With r2SCAN, we obtain for a neutral nickel antisite on the uranium site (Ni_U) in beta-UNiO4 (24-atom host supercell) a theoretical energy gap between occupied and unoccupied states of 0.000 eV.
Calculations on Ag substituting for Cu in CuInSi2O6 in R3 (1 in 4) with HSE06 yield a theoretical energy gap between occupied and unoccupied states of 1.939 eV.
With r2SCAN, we obtain for a substitutional platinum impurity at the tungsten site (Pt_W) in scheelite strontium tungstate (x_Pt = 25%) a theoretical energy gap between occupied and unoccupied states of 0.464 eV.
Calculations on a neutral oxygen monovacancy (V_O) in YAgPd6O8 in Pm-3, No. 200 (32-atom host supercell) with vdW-DF3-opt2 yield a theoretical energy gap between occupied and unoccupied states of 0.000 eV.